FeNi [P4/nmm, no. 129], (110) surface, 3.5 Å film
functional: EAM (force field)
surface formation energy: 1.86 J/m^2

Al3InSb4 [P-43m], Sn substituting for Sb, 1 in 16
functional: revPBE
remark: doubtful: it includes the strain energy of another functional's geometry
energy of substitution: 1.05 eV

Pb3Ge2Si [P3m1, no. 156], (11-20) surface, 6.8 Å film
functional: DFT-PBE
work function φ: 4.17 eV

Ni5MnCo6Fe4 [Fmmm, no. 69]
functional: MEAM (force field)
ΘD (elastic): 457.2 K

CdZnTe2 [P3m1], neutral Te vacancy (next to 3 Cd and 1 Zn), 36-atom cell
functional: DFT-r2SCAN
mean outward displacement of first-shell atoms from the defect site: -0.369 angstrom
maximum host-atom displacement: 0.761 angstrom

Fe8NiCo3 [Pm-3m, no. 221], substitutional In on the Fe site (InFe), 1 in 16
functional: AM05
remark: doubtful: it includes the strain energy of another functional's geometry
energy of substitution: -0.43 eV

V2MgO6 [C2/m, no. 12], (110) surface, 12.7 Å film
functional: PBE0
ionisation energy: 8.73 eV

InGaAl2Sb4 [Cm], (010) surface, 8.8 Å film
functional: DFT-r2SCAN
ionisation energy: 4.93 eV

Li4SrPb3N4 [I-42m]
functional: PET-OMat-S (machine-learned potential)
volume: 17.6 Å³ per atom

reidite (ZrSiO4), (001) surface, 10.6 Å film
functional: DFT (LDA)
electron affinity (EA): 3.78 eV

AgCo2Ir [Pmmm, no. 47], (110) surface, 8.5 Å film
functional: DFT-PBEsol
average nearest-neighbor distance: 2.494 angstrom
film thickness measured between the outermost atomic centers: 6.848 angstrom
shortest interatomic distance d_min: 2.369 angstrom

wolframite-type WZnO4, (001) surface, 12.3 Å film
functional: CHGNet 0.3.0 (machine-learned potential)
surface formation energy: 0.77 J/m^2